Computed values

Q: What does rev-vdW-DF2 on r2SCAN+rVV10 geometries give for one N2 molecule in SiO2 (amorphous, low density) (remark: not checked against measurements; the glass is a bond-switching model; in some cells one of the path's saddles is unconfirmed, so the barrier may be too low, or the top is approximate, as no saddle converged, or what the saddle joins is unconfirmed, or the barrier is only a lower bound for its path)?
A: The overall permeation barrier along the optimal minimum-energy path (MEP) through the glass, referenced to the isolated gas species (5-cell median) is -0.01 eV and the migration barrier from the lowest-energy site to the highest saddle point on the most favorable path through the glass, median across 5 simulation cells is 0.25 eV.